Relaxed structures from a DFT study of these cases:
- Cu in place of one N atom in the top plane of the TiN(100) surface
- Cu in place of one N atom 2.1 Å below the TiN(100) surface
- Cu in place of one N atom 4.3 Å below the TiN(100) surface

They can include metastable forms, forms that only their symmetry keeps from distorting, and reference structures, such as a clean host or a free molecule. Many lattices were held, and may come from another functional. Learned potentials proposed many of the starting structures, and made any amorphous part.

A slab (1 Cu, 47 N and 48 Ti atoms), relaxed in rev-vdW-DF2 with the first 32 atoms held:
96
Lattice="8.4645 0 0 0 8.4645 0 0 0 24.1" pbc="T T F"
N 0 0 5.5
Ti 2.116 0 5.5
N 4.232 0 5.5
Ti 6.348 0 5.5
Ti 0 2.116 5.5
N 2.116 2.116 5.5
Ti 4.232 2.116 5.5
N 6.348 2.116 5.5
N 0 4.232 5.5
Ti 2.116 4.232 5.5
N 4.232 4.232 5.5
Ti 6.348 4.232 5.5
Ti 0 6.348 5.5
N 2.116 6.348 5.5
Ti 4.232 6.348 5.5
N 6.348 6.348 5.5
Ti 0 0 7.616
N 2.116 0 7.616
Ti 4.232 0 7.616
N 6.348 0 7.616
N 0 2.116 7.616
Ti 2.116 2.116 7.616
N 4.232 2.116 7.616
Ti 6.348 2.116 7.616
Ti 0 4.232 7.616
N 2.116 4.232 7.616
Ti 4.232 4.232 7.616
N 6.348 4.232 7.616
N 0 6.348 7.616
Ti 2.116 6.348 7.616
N 4.232 6.348 7.616
Ti 6.348 6.348 7.616
N 0 0 9.735
Ti 2.116 0 9.72
N 4.232 0 9.737
Ti 6.349 0 9.72
Ti 0 2.116 9.719
N 2.116 2.116 9.737
Ti 4.232 2.116 9.72
N 6.349 2.116 9.737
N 0 4.233 9.735
Ti 2.116 4.233 9.72
N 4.232 4.232 9.737
Ti 6.349 4.233 9.72
Ti 0 6.348 9.732
N 2.116 6.348 9.735
Ti 4.232 6.348 9.719
N 6.349 6.348 9.735
N 2.118 0.002 11.817
N 6.347 0.002 11.817
N 0 2.116 11.814
N 4.232 2.116 11.803
N 2.118 4.231 11.817
N 6.347 4.231 11.817
N 0 6.349 11.825
N 4.232 6.349 11.814
Ti 0 0.005 11.863
Ti 4.232 0.014 11.861
Ti 2.13 2.116 11.861
Ti 6.335 2.116 11.861
Ti 0 4.228 11.863
Ti 4.232 4.219 11.861
Ti 2.121 6.349 11.863
Ti 6.344 6.349 11.863
Ti 0 2.117 13.896
Ti 4.232 2.116 13.886
Ti 2.083 4.267 13.924
Ti 6.383 4.267 13.924
Ti 0 6.349 13.864
Ti 4.232 6.349 13.896
Ti 2.082 8.431 13.925
Ti 6.383 8.431 13.924
N 0 0.003 13.984
N 4.233 0.006 13.961
N 2.122 2.116 13.961
N 6.343 2.116 13.961
N 0 4.23 13.984
N 4.233 4.227 13.961
N 2.119 6.349 13.984
N 6.346 6.349 13.984
Ti 4.233 0.038 15.932
Ti 2.154 2.116 15.932
Ti 6.311 2.116 15.932
Ti 4.233 4.195 15.932
Ti 0 0.129 15.98
Ti 0 4.104 15.98
Ti 2.245 6.349 15.98
Ti 6.22 6.349 15.98
N 0 2.116 16.11
N 4.233 2.116 16.109
N 2.113 4.236 16.11
N 6.352 4.236 16.11
N 4.233 6.349 16.11
N 2.113 8.461 16.11
N 6.352 8.461 16.11
Cu 0 6.349 17.395

A slab (1 Cu, 47 N and 48 Ti atoms), relaxed in rev-vdW-DF2 with the first 32 atoms held:
96
Lattice="8.4645 0 0 0 8.4645 0 0 0 24.1" pbc="T T F"
N 0 0 5.5
Ti 2.116 0 5.5
N 4.232 0 5.5
Ti 6.348 0 5.5
Ti 0 2.116 5.5
N 2.116 2.116 5.5
Ti 4.232 2.116 5.5
N 6.348 2.116 5.5
N 0 4.232 5.5
Ti 2.116 4.232 5.5
N 4.232 4.232 5.5
Ti 6.348 4.232 5.5
Ti 0 6.348 5.5
N 2.116 6.348 5.5
Ti 4.232 6.348 5.5
N 6.348 6.348 5.5
Ti 0 0 7.616
N 2.116 0 7.616
Ti 4.232 0 7.616
N 6.348 0 7.616
N 0 2.116 7.616
Ti 2.116 2.116 7.616
N 4.232 2.116 7.616
Ti 6.348 2.116 7.616
Ti 0 4.232 7.616
N 2.116 4.232 7.616
Ti 4.232 4.232 7.616
N 6.348 4.232 7.616
N 0 6.348 7.616
Ti 2.116 6.348 7.616
N 4.232 6.348 7.616
Ti 6.348 6.348 7.616
N -0.001 0.001 9.745
Ti 2.116 0.005 9.74
N 4.233 0.001 9.745
Ti 6.348 0.01 9.723
N 2.116 2.116 9.736
Ti 4.242 2.116 9.723
N 6.348 2.116 9.742
Ti 8.455 2.116 9.724
N -0.001 4.231 9.745
Ti 2.116 4.227 9.74
N 4.233 4.232 9.745
Ti 6.348 4.222 9.724
N 2.116 6.349 9.693
Ti 4.237 6.348 9.74
N 6.348 6.348 9.735
Ti 8.459 6.348 9.74
Ti 2.116 6.349 11.726
N 2.116 0.003 11.835
N 6.348 0.005 11.825
Ti 2.116 2.116 11.841
N 4.237 2.117 11.825
N 8.46 2.117 11.825
N 2.116 4.23 11.835
N 6.348 4.228 11.826
N 4.235 6.349 11.835
Ti 6.349 6.349 11.841
N 8.462 6.349 11.835
Ti 6.348 2.116 11.875
Ti 0.012 4.245 11.883
Ti 4.22 4.245 11.883
Ti 0.012 8.453 11.883
Ti 4.22 8.453 11.883
Ti 6.348 0.008 13.946
Ti 2.116 0.144 13.925
Ti 4.24 2.116 13.946
Ti 8.457 2.116 13.946
Ti 2.116 4.089 13.924
Ti 6.348 4.225 13.946
Ti 4.376 6.349 13.924
Ti 8.321 6.349 13.925
N 4.244 0.011 13.992
N 8.453 0.011 13.992
N 2.116 2.116 14.005
N 6.348 2.116 13.993
N 4.243 4.221 13.992
N 8.453 4.221 13.992
N 6.349 6.348 14.005
Cu 2.116 6.348 14.153
Ti 2.116 2.116 16.015
Ti 6.348 2.116 15.978
Ti 0.024 4.256 15.982
Ti 4.209 4.256 15.982
Ti 6.348 6.348 16.015
Ti 0.023 8.441 15.981
Ti 4.209 8.441 15.981
N 6.348 0.009 16.137
N 4.241 2.116 16.136
N 8.455 2.116 16.136
N 6.348 4.223 16.137
N 2.116 0.012 16.229
N 2.116 4.22 16.23
N 4.244 6.349 16.229
N 8.453 6.348 16.23
Ti 2.116 6.349 16.401

A slab (1 Cu, 47 N and 48 Ti atoms), relaxed in rev-vdW-DF2 with the first 32 atoms held:
96
Lattice="8.4645 0 0 0 8.4645 0 0 0 24.1" pbc="T T F"
N 0 0 5.5
Ti 2.116 0 5.5
N 4.232 0 5.5
Ti 6.348 0 5.5
Ti 0 2.116 5.5
N 2.116 2.116 5.5
Ti 4.232 2.116 5.5
N 6.348 2.116 5.5
N 0 4.232 5.5
Ti 2.116 4.232 5.5
N 4.232 4.232 5.5
Ti 6.348 4.232 5.5
Ti 0 6.348 5.5
N 2.116 6.348 5.5
Ti 4.232 6.348 5.5
N 6.348 6.348 5.5
Ti 0 0 7.616
N 2.116 0 7.616
Ti 4.232 0 7.616
N 6.348 0 7.616
N 0 2.116 7.616
Ti 2.116 2.116 7.616
N 4.232 2.116 7.616
Ti 6.348 2.116 7.616
Ti 0 4.232 7.616
N 2.116 4.232 7.616
Ti 4.232 4.232 7.616
N 6.348 4.232 7.616
N 0 6.348 7.616
Ti 2.116 6.348 7.616
N 4.232 6.348 7.616
Ti 6.348 6.348 7.616
Ti 4.232 2.116 9.593
Ti 2.122 0.006 9.742
Ti 6.342 0.006 9.742
Ti 0 2.116 9.706
N 2.108 2.116 9.743
N 6.356 2.116 9.743
Ti 2.122 4.226 9.742
N 4.232 4.24 9.743
Ti 6.342 4.226 9.742
Ti 0 6.348 9.72
Ti 4.232 6.348 9.706
N 4.232 8.457 9.743
N 0 4.234 9.755
N 2.114 6.348 9.755
N 6.35 6.348 9.755
N 0 8.463 9.755
N 0 2.116 11.846
N 0 6.348 11.841
N 4.232 6.348 11.846
Ti 1.954 2.116 11.905
Cu 4.232 2.116 11.886
Ti 6.51 2.116 11.905
N 2.107 4.241 11.855
N 6.357 4.241 11.855
Ti 0 4.26 11.898
Ti 4.232 4.393 11.905
Ti 2.088 6.348 11.898
Ti 6.377 6.348 11.898
Ti 4.232 8.303 11.905
Ti 0 8.436 11.898
N 2.107 8.455 11.855
N 6.357 8.455 11.855
Ti 2.145 0.029 13.959
Ti 6.319 0.029 13.959
Ti 0 2.116 14.017
N 2.104 2.116 14.037
N 6.36 2.116 14.037
N 0 4.239 14.016
Ti 2.145 4.203 13.959
N 4.232 4.243 14.037
Ti 6.319 4.202 13.959
Ti 0 6.348 13.97
N 2.109 6.348 14.016
Ti 4.232 6.348 14.017
N 6.355 6.348 14.016
N 0 8.458 14.016
N 4.232 8.453 14.037
Ti 4.232 2.116 14.193
Ti 2.089 2.116 16.038
Ti 6.375 2.116 16.038
Ti 0 4.258 15.993
Ti 4.232 4.259 16.038
Ti 2.09 6.348 15.992
Ti 6.374 6.348 15.993
Ti 0 8.438 15.992
Ti 4.232 8.437 16.038
N 0 2.116 16.179
N 2.111 4.237 16.173
N 6.354 4.237 16.173
N 0 6.348 16.167
N 4.232 6.348 16.179
N 2.111 8.459 16.173
N 6.354 8.459 16.173
N 4.232 2.116 16.253
